Calculated properties

[HSE06] Ga vacancy near the SiO2/GaN interface, polar faces, d = 3.3 Å from interface 1 into GaN, (0001) Ga-face of GaN abutting SiO2, NN: 4 N (remark: one site in one model; one charge is only metastable; the defect moves or rebonds away from this site; not converged with the cell's size; this method missed its lab check): transition level above valence band of GaN (+4/+3) = -0.20 eV, transition level below conduction band of GaN (+4/+3) = 3.41 eV, transition level above valence band of amorphous SiO2 (+4/+3) = 0.82 eV, transition level below conduction band of amorphous SiO2 (+4/+3) = 6.65 eV
[r²SCAN] F on N's site with added H near the interface of Si3N4 on the polar faces of GaN, interface 1 (Si3N4 on Ga-polar GaN(0001)), 6.1 Å into the GaN (remark: one site in one model; a metastable level in HSE06; the same calculation in HSE06 missed its lab check): transition level above valence band of GaN (+3/+2) = 1.93 eV, transition level above valence band of GaN (+2/+1) = 0.18 eV
[HSE06] missing O atom near the interface of a HfO2 film on GaN(0001), HfO2/GaN interface #2 (N-polar, (000-1)), 2.1 Å on the amorphous HfO2 side, bonded to 3 Hf (remark: one site in one model; this method missed its lab check): transition level above valence band of GaN (+1/0) = 2.88 eV, transition level below conduction band of GaN (+1/0) = 0.33 eV, transition level above valence band of amorphous HfO2 (+1/0) = 3.67 eV, transition level below conduction band of amorphous HfO2 (+1/0) = 1.88 eV
[r²SCAN] missing O atom near the interface of an Al2SiO5 film on GaN(0001), 3.7 Å from interface 2 into the amorphous Al2SiO5, N-polar (000-1) GaN/Al2SiO5 interface, site with 1 Al + 1 Si neighbours (remark: one site in one model; one charge is only metastable; includes a wider rearrangement of the stack; not converged with the cell's size; a lower structure may be missing; the same calculation in HSE06 missed its lab check): transition level above valence band of GaN (+2/+1) = 2.99 eV, transition level above valence band of GaN (+2/0) = 2.63 eV
[HSE06] Al vacancy near the interface of pseudomorphic Al0.25Ga0.75N on GaN(0001), Al0.25Ga0.75N side of interface 2, which is the N-polar (000-1) face of GaN, 3.5 Å in, 4 N nearest neighbours (remark: one site in one model; the defect moves or rebonds away from this site; this method missed its lab check): transition level above valence band of GaN (+4/+3) = 0.01 eV, transition level below conduction band of GaN (+4/+3) = 3.20 eV, transition level above valence band of Al0.25Ga0.75N (+4/+3) = 0.26 eV, transition level below conduction band of Al0.25Ga0.75N (+4/+3) = 3.46 eV, transition level above valence band of GaN (+3/0) = 0.83 eV, transition level below conduction band of GaN (+3/0) = 2.38 eV
[r²SCAN] an Al vacancy near the interface of pseudomorphic Al0.5Ga0.5N on GaN(0001), 4.1 Å into the Al0.5Ga0.5N from interface 1, the Ga face, (0001), of GaN against Al0.5Ga0.5N, at a site bonded to 4 N (remark: one site in one model; the same calculation in HSE06 missed its lab check): transition level above valence band of GaN (0/-1) = 0.93 eV, transition level above valence band of GaN (-1/-2) = 1.37 eV, transition level above valence band of GaN (-2/-3) = 1.61 eV